Compound; Symmetry; Case; Method; Remark; Result
trigonal Te; P3221; Se substituting for Te, 1 in 27; DFT-PBEsol; -; "lattice constant a 4.309 Å; lattice constant c 5.930 Å; mean distance from the doped site to its 2 nearest neighbours 2.700 Å; change in volume per atom -0.897 %"
2H-AuAlO2; -; -; DFT-PBE; -; formation energy -1.8 eV per atom
NaCdGa2; Fm-3m, cubic; -; r²SCAN+D4; -; density of states within about 0.4 eV of the Fermi level 0.383 states/eV per atom
VMoWNbO8; Pmmm, orthorhombic; -; DFT (r2SCAN); doubtful; density of states within about 0.4 eV of the Fermi level 0.549 states/eV per atom
Ba5Si3; P4/ncc, tetragonal; -; vdW-DF-C09; -; density of states within about 0.4 eV of the Fermi level 0.591 states/eV per atom
rhombohedral Sb; R-3m, rhombohedral; neutral O interstitial defect, supercell size: 32 atoms; DFT-PBE; -; density of states within about 0.4 eV of the Fermi level 0.231 states/eV per atom
AlIn2P2As; I-4m2; -; DFT-PBEsol; -; "lattice constant a 4.103 Å; lattice constant c 17.41 Å"
tetragonal BaPbO3; I4/mcm; (100) surface, 9.0 Å film; PBE+D3; -; ionization potential 6.0 eV